First-principles data

[r2SCAN] cubic Ga1 Sb1 (F-43m), in tension along [221], other stresses relaxed: bond distance r_Ga–Sb (bond with the largest elongation, ε_tensile = 12.5%) = 2.868 Å, bond distance r_Ga–Sb (bond with the largest elongation, ε_tensile = 15%) = 2.922 Å, bond distance r_Ga–Sb (bond with the largest elongation, ε_tensile = 17.5%) = 2.979 Å, bond distance r_Ga–Sb (bond with the largest elongation, ε_tensile = 20%) = 3.057 Å, bond distance r_Ga–Sb (bond with the largest elongation, ε_tensile = 21.2%) = 3.086 Å, bond distance r_Ga–Sb (bond with the largest elongation, ε_tensile = 22.5%) = 3.186 Å